Fe2Pd (space group Fd-3m), neutral Fe-on-Pd antisite, 24-atom cell; PBEsol; mean density of states in a window of roughly ±0.4 eV centred on E_F: 0.905 states/eV per atom; spin polarisation in the vicinity of the Fermi level: -10.65 %; total spin magnetic moment of the cell: 40.66 Bohr magnetons; maximum atom-resolved spin moment: 2.786 Bohr magnetons
rhombohedral cadmium zinc sulfide Cd3ZnS4 (space group R3m), substitutional Li impurity at the Zn site (Li_Zn), on 1 of 4 sublattice sites; PBEsol; substitution energy E_sub: 0.32 eV
monoclinic SiO2 (space group P21/c); PBEsol; enthalpy of formation: -2.84 eV per atom [measured: SiO2 (α quartz, P3121): formation enthalpy -911 kJ/mol (298.15 K)]
hexagonal manganese tin germanide Mn3SnGe2 (space group P6/mmm), substitutional In impurity at the Ge site (In_Ge), on 1 of 12 sublattice sites; PBEsol; mean density of states in a window of roughly ±0.4 eV centred on E_F: 0.649 states/eV per atom; spin polarisation in the vicinity of the Fermi level: -4.62 %; total spin magnetic moment of the cell: 34.56 Bohr magnetons; maximum atom-resolved spin moment: 2.064 Bohr magnetons
V3Ga2C (space group P4132); r2SCAN; enthalpy of formation: -0.49 eV per atom
monoclinic PtVSSe3 (space group Cm), nanosheet, layer count 1; rVV10 (remark: doubtful); conduction band minimum below the vacuum level: 5.20 eV
tetragonal AgSrBaSbO6 (space group I-4); PBEsol+D3(BJ); V/N: 13.7 A^3/atom
calcium iodide CaI2, nanosheet; TM; calculated widest gap in the density of states around E_F: 4.092 eV; calculated E_gap (HOMO-LUMO): 4.092 eV
monoclinic CdCu2GeS3Se (space group Cm); r2SCAN+rVV10; reciprocal of the direction-averaged inverse hole effective mass: 0.304 m₀
monoclinic silver manganese fluoride Ag3MnF7 (space group Cm); PET-OMat-S (machine-learned potential); bulk elastic modulus: 29 GPa
rhombohedral cobalt gallium germanide Co3Ga3Ge (space group R-3m); PBEsol+DMFT; largest persistent d-electron local moment in the paramagnet: 0.270 Bohr magnetons; instantaneous d-shell moment (maximum over sites): 1.367 Bohr magnetons
K2NaRhF6 (space group Fm-3m), (110) surface, 5.9 Å film; PBEsol; VBM depth below vacuum: 4.78 eV
orthorhombic intermetallic CoPtNi4 (space group Cmmm); PBEsol; mean density of states in a window of roughly ±0.4 eV centred on E_F: 1.364 states/eV per atom; spin polarisation in the vicinity of the Fermi level: -62.90 %; polycrystalline shear modulus in the Voigt-Reuss-Hill approximation: 114.2 GPa; E_VRH: 295.0 GPa; maximum atom-resolved spin moment: 1.768 Bohr magnetons; Poisson's ratio (Voigt–Reuss–Hill average): 0.292
barium platinum silicide BaPt4Si4, (100) surface slab, thickness ≈ 13 Å, indices referred to the ordered cell, Ir substituted for the outermost Pt; HSE06; calculated band gap: 0.00 eV
Ba8Au2AgP (space group P2/m), neutral N interstitial, 24-atom cell, from the pure elements; optB88-vdW (remark: doubtful: it includes the strain energy of another functional's geometry); E_f: -0.81 eV
tetragonal barium palladium gallium antimonide Ba2Pd4GaSb3 (space group P-4m2), neutral Ga antisite on the Pd site (Ga_Pd) (site 2 of 3), 30-site supercell; r2SCAN+SOC; mean density of states in a window of roughly ±0.4 eV centred on E_F: 0.463 states/eV per atom